DFT results

formula & space group & system & method & electron affinity χ [eV] \\
\hline
LiGeBiTe$_{3}$ & P3m1 & (11$\bar{2}$0)-oriented surface, 4.3 Å thin film & DFT (PBEsol) & 3.55 \\
BaRhBiO$_{6}$ & P312 & (11$\bar{2}$0)-oriented surface, 8.1 Å thin film & r2SCAN meta-GGA & 5.99 \\
ordered Mg$_{0.2}$Cd$_{0.8}$Se & Cm & (010)-oriented surface, 8.6 Å thin film & vdW-DF3-opt2 & 4.50 \\
Cd$_{3}$Zn$_{2}$Se$_{2}$Te$_{3}$ & Imm2 & (100)-oriented surface, 8.7 Å thin film & DFT (PBEsol) & 3.93 \\
Cd3 S1 Se1 Te1 & Cc & (010)-oriented surface, film thickness 11.3 Å & DFT-LDA & 4.61 \\
Cd4HgSeTe4 & Cm & (010) surface, 9.1 Å film & TM & 3.97 \\
Cu$_{2}$SiSeTe$_{2}$ & Cmc2$_{1}$ & (110)-oriented surface, 12.1 Å thin film & WC & 4.50 \\
TiCl$_{2}$ (titanium(II) chloride) & C2/m & nanosheet, 2 ML & HSE06+D3 & 4.19 \\